Simulation summary

At the HSE06+D3 level, Sb2SiS4 in R-3m shows a computed band gap of 0.42 eV.
At the r²SCAN+rVV10 level, Ag8 In7 Ir1 Se8 Te8 in C2 shows a density of 6.21 g/cm³, an energy above competing phases of 90 meV/atom and a cohesive energy of 3.22 eV/atom.
According to r²SCAN+U, TlMnZrF7 in Cmcm (remark: the magnetic order is undecided) has a magnetic moment of 0.00 μB per atom.
According to r²SCAN+U, monoclinic Mo9O26 in P2/c has a bulk modulus under hydrostatic pressure of 86 GPa and a highest vibration at Γ, without the longitudinal shift of 949 cm⁻¹.